At the r2SCAN meta-GGA level, tetragonal Heusler SnRh2Fe shows a mean atomic volume of 15 Å³/atom. According to vdW-DF, monoclinic Sn2InAlBa4As2 [Pm] has a mean atomic volume of 39 Å³/atom. At the r²SCAN+rVV10 level, orthorhombic AlIn2P3 [Cmc2_1] shows a mean atomic volume of 24 Å³/atom. At the PET-MAD-S 1.6 (machine-learned potential) level, orthorhombic BeGeN2 [Pna2_1] shows a mean atomic volume of 9 Å³/atom. At the MACE-MPA-0 (machine-learned potential) level, tetragonal Ni5Co4 [I4/mmm] shows a mean atomic volume of 11 Å³/atom. According to DFT (PBEsol), CuAsTe3 [Cmc21] has a mean atomic volume of 27 Å³/atom. At the r2SCAN meta-GGA level, In4Te3S [Pm] (remark: doubtful: it relaxed to a cell whose proportions differ from the given one's by over 8%) shows a mean atomic volume of 32 Å³/atom. At the MACE-MPA-0 (machine-learned potential) level, monoclinic ZrCs2Cl4Br2 [C2/m] shows a mean atomic volume of 36 Å³/atom.